Calculated properties

TiTaSTe₃ (P3m1); rVV10; V/N: 26.0 Å³ per atom
Ti2ZrRuN4 (P-6m2), at 6 GPa; HSE12; V/N: 10.1 Å³ per atom
RuCo₃Ni₂ (Amm2); PBEsol; V/N: 10.9 Å³ per atom
NaIn3 (Pm-3m); r²SCAN; V/N: 25.1 Å³ per atom